| formula | system | method | remark | core-level C 1s binding-energy shift (relative to C bonded to 3 H and C in gaseous BuOH) [eV] |
|---|---|---|---|---|
| amorphous HfO2 with 6.7 OH groups/nm² | C atom (bonded to 3 H and C) of intact adsorbed BuOH, 0.84 nm⁻² coverage | PBEsol ΔSCF on r2SCAN+rVV10 geometries | not checked against measurements; one small patch, and a learned potential made the glass | -1.00 |